amorphous As30Ge24Te46 was studied in r2SCAN+rVV10 (remark: a learned potential made the glass), where its mass density (ρ) equals 5.19 g cm⁻³.

amorphous Sb18As11Ge10Se61 was studied in a learned potential, where its mass density (ρ) equals 4.584 g cm⁻³, its atom density equals 32.253 atoms/nm³ and its mean coordination number (MCN) equals 2.558.

non-crystalline TaSiMgOxNy (Ta:Si:Mg = 45:41:14, O:N = 67:33) was studied in a learned potential, where its mass density (ρ) equals 5.372 g cm⁻³, its atom density equals 72.894 atoms/nm³ and its average cation coordination number equals 4.697.

non-crystalline Ta0.31Ti0.31Bi0.17Te0.21O2.07 was studied in r2SCAN+rVV10 (remark: a learned potential made the glass), where its mass density (ρ) equals 6.43 g cm⁻³.

amorphous Al54Sr29Si17 oxide was studied in a learned potential, where its mass density (ρ) equals 3.268 g cm⁻³, its atom density equals 70.864 atoms/nm³ and its average cation coordination number equals 4.921.

Within r2SCAN, a-Fe0.59Co0.23Al0.06B0.12 (remark: a learned potential made the glass) is found to have a mass density (ρ) of 7.41 g cm⁻³.

Within r2SCAN+rVV10, amorphous Si95Li5 oxide (remark: a learned potential made the glass) is found to have a mass density (ρ) of 2.25 g cm⁻³.

Within r2SCAN+rVV10, non-crystalline Si0.58La0.42O1.79 (remark: a learned potential made the glass) is found to have a mass density (ρ) of 4.309 g cm⁻³, a Young's modulus of 72.203 GPa, an average cation coordination number of 5.390, a mean bond length ⟨d⟩ of 2.138 Å and a formation energy per atom (E_form) of -3.356 eV/atom.